Simulation summary

| Compound | Symmetry | Functional | Remark | Result |
|---|---|---|---|---|
| Cs2KRbTe2 | P-4m2, tetragonal | DFT (r2SCAN) | - | cell volume per atom 55.0 Å3/atom |
| Ba2ZnCuAl6 | R-3m | HISS | - | cell volume per atom 23.4 Å3/atom |
| Hf3S2Se2Te2 | C2/m, monoclinic | r2SCAN+D3(BJ) | - | density of states within about 0.4 eV of the Fermi energy 0.128 states/eV per atom |
| Fe6InSi | P4/mmm | DFT (r2SCAN) | doubtful: it relaxed to a cell whose proportions differ from the given one's by over 8% | compression modulus 156 GPa |